Calculated properties

CH<sub>3</sub> adsorbed on W(110), A = 1.14 nm²
functional: optB88-vdW//rev-vdW-DF2
remark: lies above a mixture of thinner and denser layers in rev-vdW-DF2
average E<sub>ads</sub> at 11.4 adsorbates/nm², negative for exothermic adsorption: -1.76 eV